Simulation summary

compound & space group & system & theory & result \\
\hline
ruthenium diboride & Pmmn, orthorhombic & Ga$_{\mathrm{B}}$, doped with 25% gallium & TM & density of states within about 0.4 eV of the Fermi energy 0.298 states/eV per atom \\
Ta$_3$Ir$_3$RuAl & I4/mmm, tetragonal & - & r2SCAN & density of states within about 0.4 eV of the Fermi energy 0.651 states/eV per atom \\
OsTlO$_3$ & R$\bar{3}$, rhombohedral & - & PBEsol & elastic tensor component C$_{44}$ 13.85 GPa; Poisson's ratio (Hill) 0.283; speed of sound (longitudinal, polycrystalline) 2.645 km s⁻¹; transverse wave speed c$_T$ in a polycrystalline solid 1.454 km s⁻¹; Debye temperature (elastic) 190.0 K \\
VSn4Se10 & C2/m & sheet, 1 layer & rVV10 & energy of cleavage 0.4 J/m2 \\
Y$_4$Se$_3$O$_2$ & C2/m, monoclinic & S$_{\mathrm{Se}}$ (6-fold site), 1 out of 9 & r2SCAN & a-axis length 12.66 Å; b 3.871 Å; unit cell dimension c 8.753 Å; mean dopant-site bond length (CN = 6) 2.767 Å; change in cell volume per atom -0.749 % \\
AuCu$_2$In$_4$ & - & (100)-oriented film, around 11 Å in thickness, indices relative to the ordered structure's axes, outermost In exchanged for Ag & vdW-DF2 & work function 4.5 eV \\
V$_4$AuCuC$_2$ & P$\bar{6}$m2, hexagonal & Pt$_{\mathrm{Cu}}$, 1 out of 4 & HSE06 & substitution energy E$_{sub}$ -2.0 eV \\
chalcopyrite copper aluminum disulfide & - & Ti$_{\mathrm{Al}}$, 1 out of 8 & PBEsol+DMFT & long-time d-shell moment in the paramagnet (maximum over sites) 1.018 μ_B; highest instantaneous on-site magnetic moment of the d electrons 1.545 μ_B \\